DFT results

formula & symmetry & case & theory & remark & density of states within about 0.2 eV of the Fermi level [states/eV per atom] \\
\hline
AgCu2Al3 & C2 & (100) surface, 4.5 Å film & optB88-vdW & doubtful & 0.419 \\